tetragonal Ti$_4$GaAl$_5$ (P4/m, No. 83) | r2SCAN | average interband contribution to Im(ε) in the 800–2500 nm range: 36
orthorhombic LaRh$_3$SnB (Cmcm, No. 63) | r2SCAN | average interband contribution to Im(ε) in the 800–2500 nm range: 29